Simulation summary

bare Mo(110) versus bare a-Al₂O₃, initial uptake of bis(ethylbenzene)molybdenum with no inhibitor, gas-phase precursor at a pressure of 10 Pa | transition-state theory on optB88-vdW//r2SCAN+rVV10 (no better than guessing on published processes) (remark: r2SCAN+rVV10 missed its lab check on sticking probabilities; first steps on ideal surfaces, not a film's selectivity; one patch of a glass that a learned potential made; the limits are for a further step that takes 1 s or no time; this approach missed its lab check on selectivity; uptake on Mo(110) may be too high; uptake on bare Al2O3 is rough) | lower limit of the decadic logarithm of the Mo(110)/clean Al₂O₃ uptake rate ratio at 250 °C 0.0 | upper limit of log10 of the uptake rate on Mo(110) over that on bare Al₂O₃ at 250 °C 2.8